| compound | space group | system | theory | remark | result |
|---|---|---|---|---|---|
| tetragonal Nb3Ta5 | P4/mmm | - | PET-OMAD-S (machine-learned potential) | - | VRH shear modulus G 21.20 GPa; Young's modulus (Voigt–Reuss–Hill average) 60.98 GPa; C11 192.6 GPa; C12 148.9 GPa; C13 149.0 GPa; C33 194.5 GPa |
| monoclinic NiCuO2 | C2/m | (1 0 0) surface plane, 12.1 Å thick film | LDA | - | vacuum work function 5.15 eV |
| monoclinic PdPtF5 | C2/c | - | AM05 | - | DOS within ~0.4 eV of E_F 0.497 states/eV per atom |
| Cd3SSeTe | P63mc | (10-10) surface, 7.5 Å film | HSE06 | - | theoretical band gap 1.79 eV |
| kesterite-type ZnCu2GeTe4 | - | substitutional zirconium impurity at the zinc site (Zr_{Zn}), 1-in-4 replacement | PET-OMat-S (machine-learned potential) | - | substitutional energy 0.14 eV |
| monoclinic Zn4CdMg2O7 | Cm | neutral magnesium vacancy (V_{Mg}) (site 1 of 2), 28-site supercell | r2SCAN+D3(BJ)-ATM | - | net spin magnetisation per cell 0.000 Bohr magnetons; maximum site-projected spin moment 0.439 Bohr magnetons |
| Ga2B5P6Sb | R3m | neutral P vacancy (site 1 of 6), 42-atom cell, from the pure elements | r²SCAN | doubtful: a label or description may not fit the structure that was computed | E_f 2.85 eV |
| hexagonal Mo5W2C7 | P-6m2 | - | HSE12s | - | bulk modulus K 414 GPa |
| NiCoGe | - | (10-10)-oriented film, roughly 11 angstroms thick, using the ordered phase's crystallographic axes, outermost cobalt atoms replaced by platinum | LDA | doubtful | vacuum work function 5.40 eV |
| monoclinic In2SrP2 | C2/m | - | GW (G0W0@HSE06) | - | theoretical band gap 1.04 eV |
| monoclinic Pb6Se5Te | C2/m | (0 1 0) surface plane, 19.6 Å thick film | LDA | - | electron affinity χ 4.40 eV |
| Cs2LiCrI6 | P-3m1 | neutral Cs vacancy, 30-atom cell | PBEsol+DMFT | - | highest long-lived on-site d-electron moment in the paramagnetic (PM) phase 3.437 Bohr magnetons; max. instantaneous d moment 3.626 Bohr magnetons |